Compound, Symmetry, System, Theory, Strain energy per atom [meV per atom], Average of the two in-plane principal stresses (tension taken as positive) [GPa]
zinc-blende HgSe, F4̄3m, -1% biaxial strain parallel to (111), r²SCAN, 1.516, -0.808